CaPt2AlSi(100) surface [P4/nmm], 8.3 Å thick layer by r²SCAN => mean distance to the nearest neighbour 2.550 Å, distance between the film's outermost nuclei 6.530 Å, shortest distance between two atoms 2.349 Å
In2GeS(110) surface [I-42d], 4.2 Å thick layer by HSE06 => mean distance to the nearest neighbour 2.564 Å, distance between the film's outermost nuclei 3.432 Å, shortest distance between two atoms 2.490 Å
CoAg3Cu2 [C2/m], (100) surface, 16.4 Å film by GGA-PBEsol => mean distance to the nearest neighbour 2.558 Å, distance between the film's outermost nuclei 15.07 Å, shortest distance between two atoms 2.449 Å
LiYbPb(11-20) surface [P-6m2], 9.7 Å thick layer by r²SCAN => mean distance to the nearest neighbour 2.903 Å, distance between the film's outermost nuclei 8.123 Å, shortest distance between two atoms 2.753 Å